Ir2CrGaO8 [Immm] / r2SCAN+rVV10 (remark: doubtful: it includes the strain energy of another functional's geometry) / formation energy referenced to the Cmmm phases of IrGaO4 and IrCrO4: -5.899 meV/atom